DFT results

Calculations on ion-pair production in the gas phase (e + LaOF → LaO⁺ + F⁻ + e) with B2GP-PLYP-D3(BJ)//ωB97X-D3(BJ) (remark: not checked against measurements) yield a thermochemical threshold energy at 0 K of 7.97 eV.
Calculations on the Pt⁺ + OAc⁻ ion-pair channel in electron collisions with gas-phase Pt(OAc) with B2GP-PLYP-D3(BJ)//ωB97X-D3(BJ) (remark: not checked against measurements; includes a large, rough spin-orbit shift) yield a thermochemical threshold energy at 0 K of 8.68 eV.
With optB88-vdW on rev-vdW-DF2 geometries, we obtain for an ordered monolayer of the carboxylic acid C11H5F17O2 (R-COOH → RCOO* + ½ H2, R = 1H,1H,2H,2H-perfluorodecyl) on clean tungsten (110) surface (remark: not checked against measurements; a small difference, which magnifies errors; at one density or more, a carboxylate has bent over, and binds through its carbon too) a reaction energy per added molecule (on going from 2.83 to 3.54 per nm², negative if favourable) of -3.0 eV.
Calculations on the gas-phase reaction Si(iBu)Cl3 → SiHCl3 + Me2C=CH2 with PBE0-D3(BJ) (remark: not checked against measurements) yield a reaction enthalpy at 298 K of 135.8 kJ/mol and a reaction entropy at 298 K and 1 bar of 165 J/(mol K).
With r2SCAN+rVV10, we obtain for Y,Ti-codoped polar orthorhombic (Pca2_1) Hf₀.₅Zr₀.₅O₂ with Y on 6.25% and Ti on 3.12% of the cation sites and compensating vacancies on 1.56% of the O sites (stress-free, one quasi-random Zr15Hf14Y2TiO63 cell) a mean Born effective charge of Y of 4.02 e, a mean Born effective charge of Hf of 5.22 e, a mean Born effective charge of Zr of 5.32 e, a mean Born effective charge of Ti of 4.86 e and a mean Born effective charge of O of -2.63 e.
Calculations on polar orthorhombic (Pca21) ZrO₂ with In on 6.25% of the cation sites and compensating vacancies on 1.56% of the O sites (stress-free, one quasi-random Zr30In2O63 cell, uniform polarization reversal through the tetragonal structure) with r2SCAN+rVV10 yield a volume per cation site (at the transition state) of 34.03 Å³ and a computed band gap (at the transition state) of 3.91 eV.
With HSE, we obtain for N on O's site in amorphous In-Ga oxide (In:Ga = 3:1) (at an O site originally bonded to In at 2.13 Å, In at 2.21 Å, In at 2.31 Å, In at 2.64 Å) (remark: a learned potential made the glass; not checked against measurements, and a related check on crystals missed; a single hole may be bound too weakly; one site in one model) a transition level below conduction band (+1/0) of 0.77 eV, a transition level below conduction band (0/-1) of 0.21 eV, a transition level above valence band (+1/0) of 1.52 eV and a transition level above valence band (0/-1) of 2.08 eV.
Calculations on the reaction Si-CH3 + NH3 → Si-NH2 + CH4 of one molecule with one Si-CH3 bond in methyl-terminated OSG (SiCOH) with Me/Si = 1.0 (Si₂₂C₂₂O₃₃H₆₆ cell) (at one 1.84 Å bond picked for a low transition state, with the attacked Si bonded to 3 O and 1 C, and the leaving C to 3 H and 1 Si at angles of 110°, 111° and 113° to the bond) with r2SCAN+rVV10 (remark: this method missed its lab check on reaction energies; the glass is a bond-switching model) yield a free energy of reaction (each gas at 1 bar, with the by-product removed to the gas, 25 °C) of -0.70 eV, a free energy of reaction (each gas at 1 bar, with the by-product removed to the gas, 400 °C) of -0.67 eV and a free energy of reaction (each gas at 1 bar, with the by-product removed to the gas, 900 °C) of -0.62 eV.
Calculations on the reaction O-H* + MoO2Cl2 → O-MoOCl2(OH)* on amorphous Ta₂O₅ surface bearing 4.7 OH groups per nm² (1.27 nm² cell) with rev-vdW-DF2//r2SCAN+rVV10 (remark: r2SCAN+rVV10 missed its lab check on barriers; a lower path may exist; a proton moves first, over the path's highest saddle; one patch of a glass that a learned potential made; the slab has a lower form) yield a transition-state energy of a proton's move on adsorption (relative to the separated reactants) of -0.90 eV.
Calculations on the protolytic elimination of HI from NbI₅ + N₂H₄ to form Nb(NH₂NH)I₄ in the gas phase with ωB97X-D3(BJ) yield a transition-state entropy at 298 K and 1 bar (relative to the separated reactants, singlet path, step 1 of 2) of -201.5 J/(mol K) and a zero-point contribution to the transition-state enthalpy (relative to the separated reactants, singlet path, step 1 of 2) of 8.3 kJ/mol.
With DD-PBE0 on HSE06 geometries, we obtain for C(Al) in aluminum nitride AlN (charge +2, spin 1/2, about Cs symmetry, nucleus: Al with 4 N at 1.85 to 2.04 Å, 5.15 Å from the atom with the most spin, mean of 2 alike) (remark: the isotropic part lacks core polarization) an isotropic ²⁷Al hyperfine coupling a of -1.67 MHz and an axial ²⁷Al hyperfine coupling b (A∥ = a + 2b) of 0.27 MHz.
Calculations on a single Ta dopant replacing a host atom 2.2 Å under the Nb(110) surface with BEEF-vdW on rescaled rev-vdW-DF2 geometries (remark: the same calculation in rev-vdW-DF2 missed its lab check on pure metals) yield a substitution energy (Ta taken from solid Ta, Nb returned to solid Nb) of -0.04 eV and a segregation energy (from the like site 4.6 Å deep, negative if this site is favored) of -0.02 eV.